First-principles data

B1 Mg3 N3 [P4/mmm], P_B defect, substitution level 1/8 by OFR2 (remark: doubtful: it includes the strain energy of another functional's geometry) -> substitution energy E_sub 1.83 eV
Hf2 Nb1 S8 Zr1 [P3m1], Cl_S defect (site 1 of 8), substitution level 1/32 by TM (remark: doubtful: it includes the strain energy of another functional's geometry) -> substitution energy E_sub -0.13 eV
V3P [Pm-3n], As substituting for P, 1 in 8 by GAM (remark: doubtful: it includes the strain energy of another functional's geometry) -> substitution energy E_sub 1.07 eV
Cu3VS4 [I-42m], Mo substituting for V, 1 in 4 by BLYP (remark: doubtful: it includes the strain energy of another functional's geometry) -> substitution energy E_sub 1.14 eV
β-BiTaO4, Ga_Bi defect (site 1 of 2), substitution level 1/4 by HSE06 -> substitution energy E_sub -0.97 eV
Zn2Sn2P3Sb [C2], Bi substituting for Sb, 1 in 4 by SOGGA11 (remark: doubtful: it includes the strain energy of another functional's geometry) -> substitution energy E_sub 0.24 eV
Sn1 Ti2 [P6_3/mmc], Sb_Sn defect, substitution level 1/12 by r2SCAN -> substitution energy E_sub -0.15 eV
Cd1 In2 O6 Sn1 [R3], Si_In defect (site 1 of 2), substitution level 1/6 by PET-MAD-S 1.6 (machine-learned potential) -> substitution energy E_sub -1.17 eV
A15 W, Ta_W defect (12-fold site), substitution level 1/32 by MACE-MPA-0 (machine-learned potential) -> substitution energy E_sub -0.04 eV
Ni1 Pd1 Sb1 [F-43m], Ge_Sb defect, substitution level 1/8 by PET-MAD-S 1.6 (machine-learned potential) -> substitution energy E_sub 0.47 eV
Hg1 S2 Zn1 [Pna2_1], As_S defect (site 1 of 2), substitution level 1/16 by MACE-MPA-0 (machine-learned potential) -> substitution energy E_sub 1.35 eV
rhombohedral KNbO3 [R3m], Zr_K defect, substitution level 1/7 by r2SCAN -> substitution energy E_sub 0.05 eV